First-principles data

DFT (PBEsol) gives Ba2ZrSnO6 (P4/mmm) a ρ of 6.712 g/cc, a mean nearest-neighbour (NN) spacing of 2.240 Å, a unit cell dimension a of 4.168 Å, a unit-cell parameter c of 8.267 Å and an average nearest-neighbor distance at the 12-coordinate Ba site of 2.939 Å.

DFT (PBE) predicts that NbYMg₄O₈ (I4̄) has a ρ of 3.325 g/cc, a mean nearest-neighbour (NN) spacing of 1.914 Å, a unit cell dimension a of 7.475 Å, a unit-cell parameter c of 7.275 Å and an average nearest-neighbor distance at the 4-coordinate Y site of 2.112 Å.

DFT (PBEsol) predicts that TiVSi (F4̄3m) has a ρ of 4.027 g/cc, a mean nearest-neighbour (NN) spacing of 2.571 Å, a unit cell dimension a of 5.937 Å and an average nearest-neighbor distance at the 8-coordinate Ti site of 2.571 Å.

r2SCAN meta-GGA predicts that Zn₃CaO₄ (I4̄2m) has a ρ of 4.774 g/cc, a mean nearest-neighbour (NN) spacing of 2.010 Å, a unit cell dimension a of 4.784 Å, a unit-cell parameter c of 9.124 Å and an average nearest-neighbor distance at the 4-coordinate Ca site of 2.225 Å.

Experiment gives unstrained InP (F-43m) a density of 4.79 g/cm³ (theoretical density). DFT (PBE) predicts that zinc blende InP (F4̄3m) (+1.2% biaxial strain parallel to (110)) has a ρ of 4.530 g/cc, a mean nearest-neighbour (NN) spacing of 2.583 Å, a distance from indium to the closest atom in its first coordination shell of 2.583 Å, a d_max from In to its first coordination shell of 2.596 Å and a lattice strain perpendicular to the (110) planes of -0.750 %.

DFT (PBE) gives In₂PdPt (C2/m) a ρ of 11.74 g/cc, a mean nearest-neighbour (NN) spacing of 2.821 Å, a unit cell dimension a of 8.776 Å, a b lattice parameter of 3.154 Å, a unit-cell parameter c of 5.544 Å and a conventional unit-cell parameter β of 101.8 °.

Experimentally, AlPt3 (Pm-3m) has a = 3.876 Å (Cu3Au type). Experimentally, AlPt3 (phase not stated) has a density of 17.453 g/cm³ (X-ray). DFT (PBEsol) gives L12 AlPt₃ a ρ of 17.50 g/cc, a mean nearest-neighbour (NN) spacing of 2.738 Å, a unit cell dimension a of 3.873 Å and an average nearest-neighbor distance at the 12-coordinate Al site of 2.738 Å.

DFT (PBE) gives YBAlN3 (P21) a ρ of 4.495 g/cc, a mean nearest-neighbour (NN) spacing of 1.751 Å, a unit cell dimension a of 5.305 Å, a b lattice parameter of 4.845 Å, a unit-cell parameter c of 5.455 Å and a conventional unit-cell parameter β of 117.3 °.

DFT (PBEsol) predicts that In₈N₇As (R3) has a ρ of 7.314 g/cc, a mean nearest-neighbour (NN) spacing of 2.184 Å, a unit cell dimension a of 8.893 Å, a unit-cell parameter c of 10.86 Å and an average nearest-neighbor distance at the 4-coordinate N site of 2.208 Å.

In the lab, CrN (fcc, Fm-3m) shows a density of 6.14 g/cm³. DFT (PBEsol) gives CrN (P6₃/mmc) a ρ of 6.988 g/cc, a mean nearest-neighbour (NN) spacing of 1.998 Å, a unit cell dimension a of 2.665 Å, a unit-cell parameter c of 5.099 Å and an average nearest-neighbor distance at the 6-coordinate Cr site of 1.998 Å.

DFT (PBEsol) gives ZrHfO4 (P4/mmm) a ρ of 8.585 g/cc, a mean nearest-neighbour (NN) spacing of 2.186 Å, a unit cell dimension a of 3.574 Å, a unit-cell parameter c of 5.054 Å and an average nearest-neighbor distance at the 8-coordinate Hf site of 2.185 Å.

DFT (PBEsol) predicts that WRuO₅ (Amm2) has a ρ of 6.758 g/cc, a mean nearest-neighbour (NN) spacing of 1.881 Å, a unit cell dimension a of 3.734 Å, a b lattice parameter of 3.908 Å, a unit-cell parameter c of 12.29 Å and an average nearest-neighbor distance at the 6-coordinate Ru site of 1.956 Å.